DFT results

According to SevenNet-l3i5 (machine-learned potential), tetragonal Ca2PtAuN in P4/mmm has a lowest optical phonon frequency at Γ (imaginary shown as negative) of 29.07 cm-1. At the PBEsol level, hexagonal BaNiO3 in P6_3mc ([1-100] axis strained uniaxially by +0.8%) (remark: without LO-TO splitting) shows a highest phonon wavenumber at q = 0 (without LO–TO splitting) of 640 cm-1. According to PET-OMAD-S (machine-learned potential), RbTlTe in R3m has a lowest optical phonon frequency at Γ (imaginary shown as negative) of 63.68 cm-1. According to SevenNet-0 (machine-learned potential), orthorhombic ScAsO4 in Pbcn has an elastic-constant Debye temperature TD of 410.1 K. At the SG4 level, tetragonal Ag2HgSiSe4 in I-42m shows an average volume per atom of 25.1 A^3/atom. According to WC+SOC, L12 Pt3Ag (remark: doubtful) has a density of states within about 0.2 eV of the Fermi energy of 0.989 states/eV per atom. At the HSE06 level, rhombohedral ordered Ga0.5In0.5S in R3m (in the ScInS2 lattice) (remark: doubtful: a control may not isolate what it is meant to, or may not be quite as described) shows a calculated energy gap of 0.58 eV. At the LDA level, ZrAuAl in F-43m shows a lowest optical phonon frequency at Γ (imaginary shown as negative) of 200.7 cm-1.